First-principles data

According to PBE+D3, oxygen incorporated on the nitrogen sublattice in Al₂NP (P3m1) (1 in 9) (remark: doubtful) has a net spin magnetic moment per cell of 0.000 μB and a maximum spin magnetic moment on a single atom of 0.000 μB.

According to DFT (PBEsol), titanium vanadium oxide (TiVO₄) (Pnc2) has an atomic volume of 9.9 Å³ per atom.